Computed values

crystal, space group, case, theory, remark, result
4H-SiC, P63mc, "S on Si's site, 4H polytype, charge -1, spin 1/2, on the quasi-cubic site of Si, about Cs symmetry, nucleus: C with 4 Si at 1.88 to 1.90 Å, 5.39 Å from the atom with the most spin, mean of 2 alike", PBEsol on HSE06 geometries, -, isotropic ¹³C hyperfine coupling constant 10.7 MHz; anisotropic ¹³C HFC A_aniso (A∥ = A_iso + 2A_aniso) 0.68 MHz; spin density integrated over the atom's Voronoi cell 0.008 electrons
"o-HfO2 (Pca2₁, polar) with 3.12% of O sites vacant and uncompensated", -, "Hf32O62 supercell in its lowest-energy orientation, clamped to the +2% biaxially strained (111) plane of the polar phase", HSE06 on r2SCAN+rVV10 geometries, not checked against measurements, "offset of the highest occupied level from that of the polar Pca2_1 film, aligned at the anions 0.01 eV; conduction-band-minimum shift from the polar Pca21 film's value, anion-aligned 0.00 eV"
second intermediate in the aqueous cleavage of the Sc-O bond of Sc(OH)2(H2O)-OSi(OH)3 (a cluster model of a silicate of Sc) by HF2⁻, -, "3 further explicit waters, etchant at 1 mol/L, a path on which the metal first binds the new group; at this point: with the bond whole and a new group other than water on the metal", ωB97M-V/SMD//B3LYP-D4, -, Sc–O(leaving group) Wiberg bond index 0.46; charge of the central Sc in Knizia's intrinsic atomic orbital scheme 1.38 e; IAO atomic charge on the departing O atom -1.03 e
Si, -, "Al(Si)–Au(Si) center, lowest-energy configuration for each charge state", DFT-r2SCAN, the spin is unsure, "V_rel (q = 0) 7.4 Å^3; biaxial strain coefficient of the formation energy, (001) plane, tensile strain positive, charge state q = 0 -57 meV/%; strain derivative of the defect formation energy for uniaxial stress along [110] (tensile strain positive), charge state 0, minimum over defect orientations -62 meV/%; dE_f/dε for uniaxial stress ∥ [110] (ε > 0 in tension, q = 0, max. over orientations) 9 meV/%"
bare α-Al2O3(0001), -, "F atom (in F4W; bonded to W; one of 2 alike) of the adsorbed product of the step WF5* → WF4* + F* (earlier: WF6 dissociates at its bond to F), coverage 0.73 per nm²", HSE06 ΔSCF on r2SCAN+rVV10 geometries, "not checked against measurements; the product may have lower forms; less sure, as electrons probably drifted into a level that the hole pulls down", F 1s core-electron binding energy shift (ΔCEBE) relative to F bound to W in an isolated WF6 molecule -3.09 eV
clean Ta(110) single-crystal surface, -, "ordered monolayer of the sulfonic acid C6H6O3S (R-SO3H → RSO3* + ½ H2, R = phenyl), 4.35 × 10¹⁴ molecules/cm², 2 per cell", BEEF-vdW on rev-vdW-DF2 geometries, not checked against measurements, energy of reaction per attached molecule starting from the unfunctionalised substrate and the gas (negative if downhill) -2.51 eV; bare-substrate work function 5.00 eV
GaAs, -, "Cu(Ga)–Ga(As) center, lowest-energy configuration for each charge state", DFT-HSE06, the spin is unsure; it may have changed its form, "(0/-1) transition level above the valence band maximum under -2% biaxial (001) in-plane strain, for the lowest-energy orientation 0.370 eV"
interstitial H near the interface of orthorhombic Hf0.5Zr0.5O2(100) on amorphous Al2O3, -, "5.4 Å into the amorphous Al2O3 from interface 2, bonded to 1 O at charge +1, bonded to 2 Al at charge -1", DFT-HSE06, one site in one model, "net spin polarization N↑ − N↓ in charge state 0 1 Bohr magnetons; IAO charge of the H atom, charge state 0 0.08 e; Hirshfeld spin on the main spin-bearing atom, H, q = 0 0.48 Bohr magnetons"